With LDA, we obtain for the neutral point defect Vac_Ni in CaF2-type NiSi2 (24-atom cell, Si-rich) a defect formation energy of 1.14 eV. Calculations on the neutral point defect Vac_Ge (site 1 of 2) in Ge2PbC3 (P3m1) (24-atom cell, from the pure elements) with PBEsol yield a defect formation energy of 0.90 eV. With BLYP, we obtain for a neutral Zr interstitial in ZrO2 (P42/nmc) (24-atom cell, Zr-rich) (remark: doubtful: it includes the strain energy of another functional's geometry) a defect formation energy of 4.83 eV. With vdW-DF-cx, we obtain for the neutral point defect As_In in ordered InSb0.75As0.25 (P-43m) (32-atom cell, from the pure elements) (remark: doubtful: it includes the strain energy of another functional's geometry) a defect formation energy of 1.30 eV. Calculations on the neutral point defect Te_W in MoWS2Te2 (P-6m2) (24-atom cell, from the pure elements) with rVV10 yield a defect formation energy of 4.42 eV. Calculations on a neutral Zn-on-Si antisite in CdZnSiO4 (I212121) (28-atom cell, from the pure elements) with PBEsol (remark: doubtful) yield a defect formation energy of 8.54 eV. With PBEsol, we obtain for the neutral point defect Vac_Ti in TiCu4P2As2 (P4/mmm) (36-atom cell, from the pure elements) a defect formation energy of 3.15 eV. With PBE+D3(BJ), we obtain for a neutral Ta vacancy in TaNbSSe3 (P3m1) (24-atom cell, from the pure elements) a defect formation energy of 4.05 eV. With r2SCAN, we obtain for the neutral point defect Vac_Ga (site 2 of 3) in Ga3In3As5Sb (P3m1) (36-atom cell, from the pure elements) a defect formation energy of 1.37 eV. With PBE, we obtain for the neutral point defect Vac_Zn in ordered Mg0.25Zn0.75O (Pm-3m) (32-atom cell, from the pure elements) a defect formation energy of 3.61 eV. Calculations on the neutral point defect Vac_Pt in PtLi (P-6m2) (36-atom cell, Pt-rich) with PET-OMAD-S (machine-learned potential) yield a defect formation energy of 2.54 eV. With SevenNet-0 (machine-learned potential), we obtain for a neutral Ru-on-Ta antisite in TaNbRu6 (P4/mmm) (32-atom cell, from the pure elements) a defect formation energy of 1.40 eV. Calculations on the neutral point defect Vac_Bi in BiNa3O4 (P2/c) (32-atom cell, from the pure elements) with r2SCAN (remark: doubtful) yield a defect formation energy of 9.94 eV. Calculations on the neutral point defect Vac_P (4-fold site) in beta-WP2 (36-atom cell, W-rich) with PBE (remark: doubtful: it includes the strain energy of another functional's geometry) yield a defect formation energy of 2.41 eV. Calculations on a neutral Al-on-Ga antisite (site 3 of 3) in Ga3AlP4 (P3m1) (32-atom cell, from the pure elements) with r2SCAN+D3(BJ) (remark: doubtful: it includes the strain energy of another functional's geometry) yield a defect formation energy of -0.47 eV. Calculations on a neutral Zr vacancy in ZrGeSb (P4/nmm) (24-atom cell, from the pure elements) with PW91 (remark: doubtful: it includes the strain energy of another functional's geometry) yield a defect formation energy of 3.57 eV. With LDA, we obtain for the neutral point defect Vac_P (next to 4 In) in GaIn3P3As (R3m) (32-atom cell, from the pure elements) (remark: doubtful: it includes the strain energy of another functional's geometry) a defect formation energy of 2.38 eV. Calculations on a neutral Li interstitial in alpha-MgCl2 (R-3m) (36-atom cell, Mg-rich) with SevenNet-l3i5+D3(BJ) (machine-learned potential) yield a defect formation energy of -1.53 eV. Calculations on the neutral point defect Li_i in Ge2SiN4 (I-42d) (28-atom cell, from the pure elements) with PBE yield a defect formation energy of 2.66 eV. Calculations on the neutral point defect Ga_In (next to 3 As and 1 P) in Ga2In3P3As2 (Cm) (30-atom cell, from the pure elements) with PET-OMat-S (machine-learned potential) yield a defect formation energy of -0.41 eV. Calculations on the neutral point defect Cu_i in rock-salt PbTe (Fm-3m) (32-atom cell, Te-rich) with PBEsol yield a defect formation energy of 0.82 eV. With PBE, we obtain for the neutral point defect Vac_Te (site 5 of 5) in Ga7Te10 (R32) (34-atom cell, Te-rich) a defect formation energy of 1.68 eV. With PBE+D3(BJ), we obtain for the neutral point defect Se_S (next to 1 Hf and 2 Sn) in SnHfS2Se2 (Pm) (24-atom cell, from the pure elements) a defect formation energy of 0.32 eV. With PET-OMat-S (machine-learned potential), we obtain for the neutral point defect Fe_Co in Fe8NiCo3 (Pm-3m) (24-atom cell, from the pure elements) a defect formation energy of 0.55 eV. With PBEsol, we obtain for the neutral point defect Vac_Rh in C16 RhZr2 (24-atom cell, Rh-rich) a defect formation energy of 2.92 eV. Calculations on the neutral point defect Vac_O (next to 2 Ru and 1 W) in RuWO4 (P-421m) (24-atom cell, from the pure elements) with PBEsol yield a defect formation energy of 4.20 eV. Calculations on the neutral point defect Vac_Sb (site 1 of 2) in CdSb2TiS6 (R3) (30-atom cell, from the pure elements) with SevenNet-l3i5 (machine-learned potential) yield a defect formation energy of 1.80 eV. Calculations on the neutral point defect C_i in NbTaVC3 (P3m1) (24-atom cell, from the pure elements) with PBEsol yield a defect formation energy of 3.32 eV. With PBEsol, we obtain for the neutral point defect O_i in NbCo3Li2O8 (R-3m) (28-atom cell, from the pure elements) a defect formation energy of 1.08 eV. Calculations on a neutral Al-on-P antisite (3-fold site) in Al5BN4P2 (P3m1) (36-atom cell, from the pure elements) with PET-OMat-S (machine-learned potential) yield a defect formation energy of 2.96 eV. Calculations on the neutral point defect Vac_P in Ga2NP (R3m) (28-atom cell, from the pure elements) with optB88-vdW (remark: doubtful: it includes the strain energy of another functional's geometry) yield a defect formation energy of 0.30 eV. Calculations on the neutral point defect Vac_Sn in ordered Sn0.0625Ge0.8125Si0.125 (P3m1) (64-atom cell, from the pure elements) with r2SCAN (remark: doubtful: it includes the strain energy of another functional's geometry) yield a defect formation energy of 2.34 eV.